- C at the fcc Cu Σ17(410)[001] symmetric tilt grain boundary, most stable interstitial site, one solute atom per 0.79 nm²: r²SCAN (remark: this method missed its lab check) solute binding energy relative to an interstitial site in bulk Cu, negative if bound -1.00 eV
- interfacial O in the Cu(111)/Si3N4(0001) coincidence interface (beta polymorph of Si3N4), one solute atom per 0.50 nm², matched at 9:1 surface cells, rotated by 0°, Si3N4 strained by -0.3% and -0.3%: r²SCAN (remark: not checked against measurements; an idealized interface, with no sites tried inside the Si3N4) energy change on moving the solute from an interstitial site in bulk Cu to the most stable segregation site -2.95 eV
- O segregated to the coincidence interface between Cu(111) and N-terminated wurtzite AlN(000-1), one solute atom per 0.72 nm², matched at 13:9 surface cells, rotated by 13.9°, AlN strained by -2.2% and -2.2%: r²SCAN (remark: not checked against measurements; an idealized interface, with no sites tried inside the AlN; a lower, rearranged form isn't counted) energy change on moving the solute from an interstitial site in bulk Cu to the most stable segregation site -0.96 eV